| compound | system | functional | density of states within about 0.2 eV of the Fermi level [states/eV per atom] | largest spin moment on one atom [μB] |
|---|---|---|---|---|
| ZnCu2PdY4 | film with its surfaces parallel to the (11-20) planes, about 7 Å thick ({110} on the underlying cubic axes), with Li for the outermost Cu | LDA | 1.026 | 0.001 |